Simulation summary

r2SCAN+rVV10 predicts that the reaction O-Al(OMe)2* + H2O → O-Al(OH)(OMe)* + MeOH (co-reactant's ligand exchange; following O-H* + Al(OMe)3 → O-Al(OMe)2* + MeOH; the grafted Al is bonded to one O and two OH of the surface) on hydroxylated α-Al2O3(0001), with 15.3 bridging OH per nm² (lateral cell size 1.37 nm²) has a saddle-point distance R(H···O) of the bond formed in the reaction of 1.16 Å, a saddle-point distance R(Al···O) of the bond formed in the reaction of 1.93 Å, a TS bond length of the scissile O-H bond of 1.28 Å, a TS bond length of the scissile Al-O bond of 2.01 Å and a saddle-point imaginary-mode frequency (lower bound) of 640 1/cm.
r2SCAN+rVV10 gives the reaction O-H* + Cu(hfac)(vtms) → O-Cu(vtms)* + Hhfac (first ligand exchange; vtms = vinyltrimethylsilane) on hydroxylated m-HfO2(-111) with 2.3 terminal and 2.3 bridging OH groups per nm² (lateral cell area of 1.31 nm²) a TS distance between the H and O atoms that become bonded of 0.98 Å, a TS distance between the Cu and O atoms that become bonded of 1.85 Å, a d(O–H) at the TS (bond cleaved) of 2.45 Å, a transition-state interatomic distance of the Cu–O bond broken in the reaction, smaller of two values of 2.03 Å, a R(Cu-O) in the transition-state geometry, longer of the two bonds broken of 2.64 Å and a lower bound on the imaginary mode frequency at the first-order saddle point of 154 1/cm.